DFT results

r²SCAN run on SnZnGe2O6 (C2/c), T/K = 300 finished: κ-weighted median phonon group velocity for transport along the most conductive direction = 1.5 km/s, τ_median of heat carriers along the axis of largest κ = 0.89 ps
r2SCAN+rVV10 run on gallium monosulfide (P-6m2), T/K = 600 finished: median vg (heat carriers, lowest-κ direction) = 1.4 km/s, median relaxation time τ of the heat carriers in the most thermally resistive direction = 31 ps
r2SCAN+U run on KCrV2O7 (P2/c), at 600 K finished: median vg (heat carriers, lowest-κ direction) = 1.3 km/s, median relaxation time τ of the heat carriers in the most thermally resistive direction = 3.2 ps
r2SCAN+rVV10 run on SiAsSe (Pnna), T/K = 600 finished: κ-weighted median phonon group velocity for transport along the most conductive direction = 2.1 km/s, τ_median of heat carriers along the axis of largest κ = 14 ps
r²SCAN run on Y2IrO6 (P21/c), at 300 K finished: κ-weighted median phonon group velocity for transport along the most conductive direction = 2.4 km/s, τ_median of heat carriers along the axis of largest κ = 14 ps
r²SCAN run on PdFeOTe (P4/nmm), T/K = 300 finished: median vg (heat carriers, lowest-κ direction) = 2.2 km/s, median relaxation time τ of the heat carriers in the most thermally resistive direction = 11 ps
r2SCAN+rVV10 run on Ca2GeBr6 (P-31m), T/K = 300 finished: median vg (heat carriers, lowest-κ direction) = 0.96 km/s, median relaxation time τ of the heat carriers in the most thermally resistive direction = 12 ps
r2SCAN+rVV10 run on chromium diselenide (R3m), T/K = 600 finished: median vg (heat carriers, lowest-κ direction) = 1.3 km/s, median relaxation time τ of the heat carriers in the most thermally resistive direction = 40 ps
r²SCAN run on AlCu2YSr2O7 (Ima2), T/K = 300 finished: κ-weighted median phonon group velocity for transport along the most conductive direction = 2.2 km/s, τ_median of heat carriers along the axis of largest κ = 2.4 ps
r2SCAN+rVV10 run on FeRbSe2 (C2/c), T/K = 300 finished: median vg (heat carriers, lowest-κ direction) = 1.1 km/s, median relaxation time τ of the heat carriers in the most thermally resistive direction = 5.9 ps
r²SCAN run on Sc3LaS6 (P21/m), T/K = 300 finished: median vg (heat carriers, lowest-κ direction) = 1.9 km/s, median relaxation time τ of the heat carriers in the most thermally resistive direction = 9.6 ps
r²SCAN run on Fe2RbS3 (Cmcm), T/K = 300 finished: κ-weighted median phonon group velocity for transport along the most conductive direction = 2.2 km/s, τ_median of heat carriers along the axis of largest κ = 3.3 ps